Simulation summary

compound	space group	case	method	energy difference ΔE with respect to the unstrained lattice [meV per atom]	mean biaxial stress (tension positive) [GPa]
chalcopyrite CuBSe2	-	-4.5% isotropic strain within the (001) plane	PET-MAD-S 1.6+D3(BJ) (machine-learned potential)	32.18	-7.271
C3H9ClSi	P21/m	+1% biaxial strain in the (100) plane	r2SCAN+D3(BJ)	0.113	0.154